* amorphous ternary oxide containing indium and gallium in a mole ratio of 1 to 2, O atom (bonded to 1 In and 2 Ga; 3.88 Å from the defect) (the higher in coupling of 2 such) at an O vacancy holding two H (charge +2; as one H on metal and a hydroxyl; the missing O was bonded to 2 Ga; nearest metals Ga at 1.8 Å, Ga at 2.0 Å, Ga at 2.7 Å, In at 3.3 Å and In at 3.5 Å): DFT-r2SCAN (remark: such values missed their lab check; a learned potential made the glass) C_Q (e²qQ/h) of ¹⁷O 5.44 MHz, electric-field-gradient (EFG) asymmetry η 0.59
* amorphous In2O3, In atom (bonded to 6 O; 3.30 Å from the defect) at an O vacancy holding one H (charge +1; as H on metal; the missing O was bonded to 4 In; nearest metals In at 2.3 Å, In at 2.4 Å, In at 2.5 Å, In at 2.5 Å and In at 3.0 Å): LAK on r2SCAN geometries (remark: such values missed their lab check, which had only other elements; a learned potential made the glass) nuclear quadrupole interaction constant C_Q(¹¹⁵In) -311 MHz
* LaF3(0001), ligand transfer F* + ZrCl4 → Cl* + ZrFCl3, which hands Cl to a top La atom (originally bonded to 9 F), 1.33 nm² cell: transition-state theory on rev-vdW-DF2//r2SCAN+rVV10 (remark: r2SCAN+rVV10 missed its lab check on barriers; a higher saddle may lie on the way; a lower path may exist; the products lie above the transition state) log10 k_ads→TS (s⁻¹) at 150 °C, adsorbed state as reactant 6.5, log10 k_ads→TS (s⁻¹) at 250 °C, adsorbed state as reactant 7.6, log10 k_ads→TS (s⁻¹) at 350 °C, adsorbed state as reactant 8.4
* nickel (Fm-3m), free-standing 2.94 nm thick (100) film, number of atomic layers N = 17: DFT-PBEsol relaxed interlayer distance between layers 1 and 2 from the top 1.671 angstrom, relaxed interlayer distance between layers 2 and 3 from the top 1.745 angstrom, relaxed interlayer distance between layers 3 and 4 from the top 1.738 angstrom
* CH3O adsorbed on Rh(211) precovered with 2.8 CH2CHCH2 per nm², 1.07 nm² cell: rev-vdW-DF2 shortest O–Rh bond length between adsorbate and surface 2.09 angstrom, maximum C–H bond distance in the adsorbate 1.11 angstrom, C–O bond distance in the adsorbate 1.43 angstrom
* beta-gallium oxide (C2/m), Cl at the O position complexed with S at the O position, charge +1, on the O site with 3 Ga at 1.84 to 1.94 Å, atom: Ga with 4 O at 1.90 to 2.07 Å, 1 S at 2.29 Å and 1 Cl at 2.47 Å, 2.3 Å from the defect: r2SCAN ΔSCF (remark: such values missed their lab check, which had only other elements) Ga 2p XPS chemical shift vs. the equivalent site in the defect-free crystal 0.70 eV, Ga 2p binding energy minus its site-averaged value in the defect-free lattice 0.66 eV, initial-state contribution to the Ga 2p core-level shift relative to the same site in the perfect crystal 0.99 eV, core-hole screening component of the gallium 2p XPS chemical shift vs. the same crystallographic site in the defect-free crystal -0.29 eV
* ZnTe (F-43m), Sn on Zn's site, neutral, Sn relaxed off the site, like an interstitial beside a vacancy, 1e20 defects/cm³: PBEsol (partly with r2SCAN force constants) + T-matrix and Boltzmann transport (remark: the same calculation in r2SCAN missed its lab check) mean inverse phonon lifetime at 0.5 THz from defect-induced force-constant changes alone 0.41 ns⁻¹, mean inverse phonon lifetime at 1 THz from defect-induced force-constant changes alone 20 ns⁻¹, mean inverse phonon lifetime at 1.5 THz from defect-induced force-constant changes alone 72 ns⁻¹, mean inverse phonon lifetime at 2 THz from defect-induced force-constant changes alone 78 ns⁻¹
* IrCl3/IrSi(011) (b < a < c setting, Si-terminated) with 12.7 H/nm² preadsorbed, 1.57 nm² surface supercell: rev-vdW-DF2 (remark: it may split as it lands) Bader charge on the adsorbate (net) -1.32 e, adsorbate-induced work function change 0.67 eV, harmonic ν_max of the adsorbate 347 1/cm
* clean NiSi(010) (Pnma setting, b the shortest axis), surface Ni atom (bonded to 5 Si, and to I of the adsorbate; 0.1 Å above the adsorbate-free surface's top heavy atom) beside reacted TiI4 (split into I2Ti (on Ni and Si), I (on Si) and I (on Ni)), surface coverage 0.89 nm⁻²: r2SCAN+rVV10 (remark: the thin slab distorts; the surface is metastable, as it has a lower form; other products may be lower) length of the shortest nickel–silicon bond 2.33 angstrom, max. Ni-Si bond distance 2.55 angstrom, Ni–I bond length to the adsorbate 2.64 angstrom
* molybdenum disilicide (I4/mmm), P_i diffusion, migration through the Si site with P kicking out its occupant, in the [001] direction of maximum diffusivity, PH3/H2 atmosphere at 1 bar per gas, extrapolated from infinite dilution without compound formation: RPBE + harmonic transition-state theory on rescaled r2SCAN geometries and vibrations (remark: not checked against measurements) base-10 logarithm of the permeability in atoms per meter per second at 100 °C -66.7, base-10 logarithm of the permeability in atoms per meter per second at 400 °C -26.4, base-10 logarithm of the permeability in atoms per meter per second at 800 °C -7.5
* gas-phase protolysis YCp3 + CH3OH → Y(CH3O)Cp2 + CpH: ωB97X-D3(BJ) ΔS‡(298 K, 1 bar) relative to separated reactants on the singlet surface -150.0 J/(mol K), ZPE(TS) − ΣZPE(isolated reactants) for the singlet path -11.5 kJ/mol
* diamond cubic silicon, Al at a substitutional site complexed with Pt at a substitutional site, total spin moment of 0 μB in the +1 charge state and 1 μB in the 0 charge state: HISS + one-dimensional multiphonon theory with HSE06 coupling (remark: from an extrapolated curve; such values missed their lab check badly, and real capture can be far faster) direct multiphonon hole capture cross-section at 300 K, charge state 0 5.1e-16 cm²
* amorphous ternary oxide containing indium and gallium in a mole ratio of 3 to 1, O atom (bonded to 3 In and 1 Ga; 3.24 Å from the defect) at an O vacancy (charge 0; the missing O was bonded to 2 In and 2 Ga; nearest metals Ga at 1.7 Å, In at 2.3 Å, Ga at 2.4 Å, In at 2.5 Å and Ga at 3.5 Å): LAK on r2SCAN geometries (remark: such values missed their lab check; a learned potential made the glass; the structure isn't a minimum in HSE06; it may ionize in a larger cell) C_Q (e²qQ/h) of ¹⁷O -3.11 MHz
* HfZrO4 (Pc), N on O's site next to W on Hf's site, polar orthorhombic phase, Hf and Zr in alternate (001) planes, charge +3, at a 3-fold site of O, C1 symmetry, local vibrational mode: the 2nd highest of 2: PBEsol at r2SCAN's lattice (remark: its lab check passed, but had no case like this; the structure may be metastable in r2SCAN; may lie within the host's longitudinal optical band) harmonic wavenumber 834 1/cm
* H in-diffusion at the Si-terminated (021) surface of C49-TiSi2, axes a < c < b, the most weakly bound atom of an adsorbed layer of 9.8 H atoms/nm² (8 per cell), with the others left on the surface, from its most stable site up to 2.37 Å deep to that 2.37 to 4.73 Å deep: RPBE on rescaled rev-vdW-DF2 geometries (remark: not checked against measurements; the real surface would probably be partly covered by its own adatoms; metastable, as a structure with another adatom moved lies lower; a lower minimum on the outer side makes the barrier from there higher; the saddle leads to a state with another adatom moved; not the effective barrier, as the route passes a lower minimum that would trap the atom) saddle-point energy relative to the initial site, ZPE not included 0.15 eV
* diamond-cubic germanium, S at a substitutional site complexed with F in an interstitial position, at the measured lattice, charge +1, atom: Ge with 1 F at 1.90 Å and 3 Ge at 2.46 Å, 1.9 Å from the defect: DFT-r2SCAN QTAIM atomic charge of Ge in the ground state 0.45 e, shift in the QTAIM atomic charge of Ge from its value in the defect-free crystal 0.45 e